Computed values

Within ωB97M-V/C-PCM//B3LYP-D4, the aqueous cleavage of the Si-Cl bond of SiCl3-Cl by F⁻ (3 further explicit waters, etchant at 1 mol/L, associative path) (remark: this method missed its lab check; rough, as its top isn't a saddle) is found to have a Gibbs energy barrier at 25 °C (largest rise from the reactants or any minimum reached first) of 42.8 kJ/mol and a log10 of the Eyring rate per bond in s⁻¹ (25 °C, 1 mol/L of etchant) of 5.3.
the reaction SiF3-SiH3 + HF (Si-Si cleavage, aqueous, Si cluster model) (microsolvated by 3 extra waters, 1 mol/L etchant, associative route, not the most favorable path found) was studied in PBE0-D3(BJ)/SMD//B3LYP-D4 (remark: this method missed its lab check), where its Gibbs energy barrier at 25 °C (largest rise from the reactants or any minimum reached first) equals 113.6 kJ/mol.
the aqueous cleavage of the Si-O bond of Si(OSiH3)F2-OSiH3 (a cluster model of SiO2) by HCl (3 further explicit waters, etchant at 1 mol/L, its parts already together, associative path) was studied in PBE0-D3(BJ)/SMD//B3LYP-D4 (remark: this method missed its lab check), where its Gibbs energy barrier at 25 °C (largest rise from the reactants or any minimum reached first) equals 104.0 kJ/mol and its log10 of the Eyring rate per bond in s⁻¹ (25 °C, 1 mol/L of preassociated etchant) equals -5.4.
the aqueous cleavage of the Ge-H bond of GeH(GeH3)2-H (a cluster model of germanium) by HF (no further explicit waters, etchant at 1 mol/L, direct path with no adduct) was studied in ωB97M-V/C-PCM//B3LYP-D4 (remark: this method missed its lab check; ωB97M-V's barriers for Ge and SiGe are far above those from measured etch rates), where its Gibbs energy barrier at 25 °C (largest rise from the reactants or any minimum reached first) equals 183.3 kJ/mol and its log10 of the Eyring rate per bond in s⁻¹ (25 °C, 1 mol/L of etchant) equals -19.3.
the aqueous GeF3-SiH3 + F⁻ reaction (Ge–Si cleavage, SiGe cluster model) (microsolvated by 3 extra waters, 1 mol/L etchant, associative route, not the most favorable path found) was studied in LC-ωPBE-D3(BJ)/SMD//B3LYP-D4 (remark: this method missed its lab check; rough, as a constrained structure stands in for a saddle; ωB97M-V's barriers for Ge and SiGe are far above those from measured etch rates), where its Gibbs energy barrier at 25 °C (largest rise from the reactants or any minimum reached first) equals 168.9 kJ/mol.
the Si(GeH3)(OH)2-GeH3 + ClO⁻ reaction in aqueous solution (Si–Ge bond oxidation, SiGe cluster model) (multistep oxidation in 1 M etchant with 3 extra explicit solvent waters) was studied in LC-ωPBE-D3(BJ)/SMD//B3LYP-D4 (remark: this method missed its lab check; ωB97M-V's barriers for Ge and SiGe are far above those from measured etch rates), where its Gibbs energy barrier at 25 °C (largest rise from the reactants or any minimum reached first) equals 59.4 kJ/mol and its log10 of the Eyring rate per bond in s⁻¹ (25 °C, 1 mol/L of etchant) equals 2.4.
Within LC-ωPBE-D3(BJ)/SMD//B3LYP-D4, attack by HF2⁻(aq) on the SiON model cluster Si(NH2)(OH)2-OSiH3 with rupture of the Si–O bond (second alternative to the lowest reaction path found, via an associative mechanism, 3 extra explicit waters, c(etchant) = 1 mol/L) (remark: this method missed its lab check) is found to have a Gibbs energy barrier at 25 °C (largest rise from the reactants or any minimum reached first) of 77.2 kJ/mol.
Within PBE0-D3(BJ)/SMD//B3LYP-D4, the aqueous cleavage of the Si-Si bond of Si(SiH3)3-SiH3 (a cluster model of silicon) by HF (3 further explicit waters, etchant at 1 mol/L, associative path) (remark: this method missed its lab check) is found to have a Gibbs energy barrier at 25 °C (largest rise from the reactants or any minimum reached first) of 147.4 kJ/mol and a log10 of the Eyring rate per bond in s⁻¹ (25 °C, 1 mol/L of etchant) of -13.0.
Within LC-ωPBE-D3(BJ)/SMD//B3LYP-D4, the aqueous WO2(OH)-OWO2OH + Cl⁻ reaction (W–O cleavage, WO3 cluster model) (3 addl. explicit H2O, 1 M etchant, alt. path (not lowest found), ligand association at the metal first) (remark: this method missed its lab check; the metal has fewer neighbors than in many solids, so may react far more easily than its film; the metal may hold too few waters; ωB97M-V's barriers on metals are below measured ones; forms with a further bridge, which can be much lower, were left out) is found to have a Gibbs energy barrier at 25 °C (largest rise from the reactants or any minimum reached first) of 64.1 kJ/mol.
the Si-O bond-breaking step in wet etching of Zr silicate by aqueous OH⁻ (cluster model Si(OH)3-OZr(OH)3) (microsolvated by 3 extra waters, 1 mol/L etchant, associative route, not the most favorable path found) was studied in r2SCAN-D4/SMD//B3LYP-D4 (remark: this method missed its lab check; the metal has fewer neighbors than in many solids, so may react far more easily than its film; the metal may hold too few waters; forms with a further bridge, which can be much lower, were left out), where its Gibbs energy barrier at 25 °C (largest rise from the reactants or any minimum reached first) equals 79.1 kJ/mol.
Within r2SCAN-D4/SMD//B3LYP-D4, Si–O bond scission in Si(OSiH3)2(OCH3)-OSiH3, a molecular model of SiO2, via acidic hydrolysis with H3O⁺ in water (microsolvated by 3 extra waters, 1 mol/L etchant, associative route, not the most favorable path found) (remark: this method missed its lab check; probably too high, as the hydronium must stay beside the bond) is found to have a Gibbs energy barrier at 25 °C (largest rise from the reactants or any minimum reached first) of 92.4 kJ/mol.
the aqueous cleavage of the Si-Si bond of SiH2-SiH2 in the ring SiH2(SiH2)4 (a cluster model of amorphous silicon) by F⁻ (microsolvated by 3 extra waters, 1 mol/L etchant, associative route, not the most favorable path found) was studied in ωB97M-V/C-PCM//B3LYP-D4 (remark: this method missed its lab check; rough, as a constrained structure stands in for a saddle), where its Gibbs energy barrier at 25 °C (largest rise from the reactants or any minimum reached first) equals 73.7 kJ/mol.
the aqueous cleavage of the Si-N bond of SiH(OH)2-NHSiH3 (a cluster model of silicon nitride) by water (3 further explicit waters, in pure water, an alternative to the lowest path found, associative path) was studied in LC-ωPBE-D3(BJ)/SMD//B3LYP-D4 (remark: this method missed its lab check; ωB97M-V's Si-N barriers are far below those from measured etch rates), where its Gibbs energy barrier at 25 °C (largest rise from the reactants or any minimum reached first) equals 85.4 kJ/mol.
Within LC-ωPBE-D3(BJ)/SMD//B3LYP-D4, the aqueous cleavage of the Si-O bond of Si(OSiH3)2(NH2)-OSiH3 (a cluster model of silicon oxynitride) by HF2⁻ (3 further explicit waters, etchant at 1 mol/L, an alternative to the lowest path found, associative path) (remark: this method missed its lab check) is found to have a Gibbs energy barrier at 25 °C (largest rise from the reactants or any minimum reached first) of 73.4 kJ/mol.
the reaction of the NH2O⁻ anion with SiF3–OSi(OH)3 (model compound for SiO2) that cleaves the Si–O linkage in water (3 additional explicit H₂O, etchant at 1 mol L⁻¹, associative reaction path) was studied in ωB97M-V/SMD//B3LYP-D4 (remark: this method missed its lab check), where its Gibbs energy barrier at 25 °C (largest rise from the reactants or any minimum reached first, even off the path) equals 54.0 kJ/mol and its log10 of the Eyring rate per bond in s⁻¹ (25 °C, 1 mol/L of etchant) equals 3.3.
Within PBE0-D3(BJ)/SMD//B3LYP-D4, the aqueous oxidation of the Si-Si bond of Si(OH)-Si at a corner of a ten-atom cage cut from silicon and capped with H, as on a (111) face (a cluster model of silicon) by H2O2 (multistep oxidation in 1 M etchant with 3 extra explicit solvent waters) (remark: this method missed its lab check) is found to have a Gibbs energy barrier at 25 °C (largest rise from the reactants or any minimum reached first) of 88.4 kJ/mol and a log10 of the Eyring rate per bond in s⁻¹ (25 °C, 1 mol/L of etchant) of -2.7.
the aqueous reaction of NH3 with B(OH)2-OSi(OH)3 (a model cluster for borosilicate glass) that breaks the B–O bond (3 additional explicit H₂O, etchant at 1 mol L⁻¹, associative reaction path) was studied in r2SCAN-D4/SMD//B3LYP-D4 (remark: this method missed its lab check), where its Gibbs energy barrier at 25 °C (largest rise from the reactants or any minimum reached first) equals 88.4 kJ/mol and its log10 of the Eyring rate per bond in s⁻¹ (25 °C, 1 mol/L of etchant) equals -2.7.
the aqueous cleavage of the Si-Ge bond of Si(OSiH3)2(GeH3)-GeH3 (a cluster model of SiGe under its native oxide) by F⁻ (3 additional explicit H₂O, etchant at 1 mol L⁻¹, associative reaction path) was studied in r2SCAN-D4/SMD//B3LYP-D4 (remark: this method missed its lab check; rough, as its top isn't a saddle; ωB97M-V's barriers for Ge and SiGe are far above those from measured etch rates), where its Gibbs energy barrier at 25 °C (largest rise from the reactants or any minimum reached first) equals 40.5 kJ/mol and its log10 of the Eyring rate per bond in s⁻¹ (25 °C, 1 mol/L of etchant) equals 5.7.
Within r2SCAN-D4/SMD//B3LYP-D4, the GeH2(OH)-SnH3 + HO2⁻ reaction in aqueous solution (Ge–Sn bond oxidation, GeSn cluster model) (alternative path (not the lowest found) via multi-step oxidation, 3 extra explicit waters, 1 M etchant) (remark: this method missed its lab check; rough, as a constrained structure stands in for a saddle) is found to have a Gibbs energy barrier at 25 °C (largest rise from the reactants or any minimum reached first) of 27.3 kJ/mol.
the aqueous cleavage of the Si-O bond of Si(OH)2F-OSi(OH)3 (a cluster model of SiO2) by HF2⁻ with NH4⁺ (3 further explicit waters, etchant at 1 mol/L, its parts already together, associative path) was studied in r2SCAN-D4/SMD//B3LYP-D4 (remark: this method missed its lab check), where its Gibbs energy barrier at 25 °C (largest rise from the reactants or any minimum reached first) equals 40.8 kJ/mol and its log10 of the Eyring rate per bond in s⁻¹ (25 °C, 1 mol/L of preassociated etchant) equals 5.6.
the aqueous cleavage of the Si-Ge bond of Si(OSiH3)(GeH3)2-GeH3 (a cluster model of SiGe under its native oxide) by HF (microsolvated by 3 extra waters, 1 mol/L etchant, associative route, not the most favorable path found) was studied in ωB97M-V/SMD//B3LYP-D4 (remark: this method missed its lab check; ωB97M-V's barriers for Ge and SiGe are far above those from measured etch rates), where its Gibbs energy barrier at 25 °C (largest rise from the reactants or any minimum reached first) equals 77.9 kJ/mol.
the wet-etch reaction in which aqueous HF2⁻ breaks the Si-Si bond of silicon modeled as a Si(OH)3-SiH3 cluster (3 additional explicit H₂O, etchant at 1 mol L⁻¹, associative reaction path) was studied in PBE0-D3(BJ)/SMD//B3LYP-D4 (remark: this method missed its lab check), where its Gibbs energy barrier at 25 °C (largest rise from the reactants or any minimum reached first) equals 51.3 kJ/mol and its log10 of the Eyring rate per bond in s⁻¹ (25 °C, 1 mol/L of etchant) equals 3.8.
Within ωB97M-V/SMD//B3LYP-D4, the aqueous cleavage of the Ge-Ge bond of GeH(GeH3)2-GeH3 (a cluster model of germanium) by HF2⁻ (3 further explicit waters, etchant at 1 mol/L, direct path with no adduct) (remark: this method missed its lab check; ωB97M-V's barriers for Ge and SiGe are far above those from measured etch rates) is found to have a Gibbs energy barrier at 25 °C (largest rise from the reactants or any minimum reached first) of 156.3 kJ/mol, a log10 of the Eyring rate per bond in s⁻¹ (25 °C, 1 mol/L of etchant) of -14.6 and a log10 of the second-order Eyring rate constant per bond in L mol⁻¹ s⁻¹ (25 °C, dilute limit) of -14.6.
Ge–Si bond cleavage in Ge(SiH3)(OH)2-SiH3 (a cluster model of SiGe) by H3PO4 in aqueous solution (with 3 extra explicit water molecules and 1 M etchant, via a direct route with no adduct, other than the lowest route identified) was studied in PBE0-D3(BJ)/SMD//B3LYP-D4 (remark: this method missed its lab check; ωB97M-V's barriers for Ge and SiGe are far above those from measured etch rates), where its Gibbs energy barrier at 25 °C (largest rise from the reactants or any minimum reached first) equals 150.4 kJ/mol.
hydrolysis of SiF3–OSiH3 (a cluster mimicking SiO2) at the Si–O bond promoted by NH3(aq) (3 additional explicit H₂O, etchant at 1 mol L⁻¹, associative reaction path) was studied in DLPNO-CCSD(T)/CBS//B3LYP-D4 plus ωB97M-V/SMD solvation (remark: this method missed its lab check), where its Gibbs energy barrier at 25 °C (largest rise from the reactants or any minimum reached first) equals 74.1 kJ/mol and its log10 of the Eyring rate per bond in s⁻¹ (25 °C, 1 mol/L of etchant) equals -0.2.
the aqueous cleavage of the Ta-N bond of TaO(OH)2-NHTaO(OH)2 (a cluster model of the oxidised surface of a nitride of Ta) by HO2⁻ (keeping its O-O bond) (3 further explicit waters, etchant at 1 mol/L, a path on which the metal first binds the new group) was studied in ωB97M-V/C-PCM//B3LYP-D4 (remark: this method missed its lab check; a lower path may exist; the metal has fewer neighbors than in many solids, so may react far more easily than its film; the metal may hold too few waters; ωB97M-V's barriers on metals are below measured ones; forms with a further bridge, which can be much lower, were left out), where its Gibbs energy barrier at 25 °C (largest rise from the reactants or any minimum reached first, even off the path) equals 64.5 kJ/mol and its log10 of the Eyring rate per bond in s⁻¹ (25 °C, 1 mol/L of etchant) equals 1.5.
Within PBE0-D3(BJ)/SMD//B3LYP-D4, aqueous Si–O bond cleavage by H2O, assisted by H2SO4, in the low-k organosilicate model cluster Si(OSiH3)2(CH3)-OSiH3 (associative mechanism, 3 additional explicit waters, preformed etchant complex at 1 mol/L) (remark: this method missed its lab check) is found to have a Gibbs energy barrier at 25 °C (largest rise from the reactants or any minimum reached first) of 90.8 kJ/mol and a log10 of the Eyring rate per bond in s⁻¹ (25 °C, 1 mol/L of preassociated etchant) of -3.1.
Within ωB97M-V/C-PCM//B3LYP-D4, the aqueous oxidation of the Si-C bond of SiF3-CH3 (a cluster model of a low-k organosilicate) by H2O2 with F⁻ (3 additional explicit water molecules, 1 M preassociated etchant, stepwise oxidation) (remark: this method missed its lab check; probably too high, as this functional overestimates saddles with a long O-O bond) is found to have a Gibbs energy barrier at 25 °C (largest rise from the reactants or any minimum reached first, even off the path) of 139.7 kJ/mol and a log10 of the Eyring rate per bond in s⁻¹ (25 °C, 1 mol/L of preassociated etchant) of -11.7.
Within ωB97M-V/SMD//B3LYP-D4, HF-induced rupture of the Si–Si bond in the model silicon cluster Si(SiH3)2(OH)-SiH3 in water with HCl present (microsolvated by 3 additional waters, 1 M etchant with its components preassociated, direct no-adduct channel other than the lowest identified) (remark: this method missed its lab check) is found to have a Gibbs energy barrier at 25 °C (largest rise from the reactants or any minimum reached first) of 122.4 kJ/mol.
W–O bond cleavage in WO2(OH)-OWO2OH (a cluster model of WO3) by HCl in aqueous solution (via initial addition of the incoming ligand to the metal, 1 M etchant as a preformed complex, 3 added explicit waters) was studied in PBE0-D3(BJ)/SMD//B3LYP-D4 (remark: this method missed its lab check; rough, as its top isn't a saddle; the metal has fewer neighbors than in many solids, so may react far more easily than its film; the metal may hold too few waters; ωB97M-V's barriers on metals are below measured ones; forms with a further bridge, which can be much lower, were left out), where its Gibbs energy barrier at 25 °C (largest rise from the reactants or any minimum reached first) equals 43.2 kJ/mol and its log10 of the Eyring rate per bond in s⁻¹ (25 °C, 1 mol/L of preassociated etchant) equals 5.2.
Si nitride Si-N bond cleavage by OH⁻ (Si(OH)2F-NHSiH3 cluster, aqueous phase) (3 additional explicit H₂O, etchant at 1 mol L⁻¹, associative reaction path) was studied in LC-ωPBE-D3(BJ)/SMD//B3LYP-D4 (remark: this method missed its lab check; ωB97M-V's Si-N barriers are far below those from measured etch rates), where its Gibbs energy barrier at 25 °C (largest rise from the reactants or any minimum reached first) equals 51.8 kJ/mol and its log10 of the Eyring rate per bond in s⁻¹ (25 °C, 1 mol/L of etchant) equals 3.7.
the aqueous cleavage of the Si-Ge bond of SiH2(OH)-Ge(GeH3)3 (a cluster model of SiGe) by F⁻ (3 further explicit waters, etchant at 1 mol/L, associative path) was studied in LC-ωPBE-D3(BJ)/SMD//B3LYP-D4 (remark: this method missed its lab check; ωB97M-V's barriers for Ge and SiGe are far above those from measured etch rates), where its Gibbs energy barrier at 25 °C (largest rise from the reactants or any minimum reached first) equals 57.5 kJ/mol and its log10 of the Eyring rate per bond in s⁻¹ (25 °C, 1 mol/L of etchant) equals 2.7.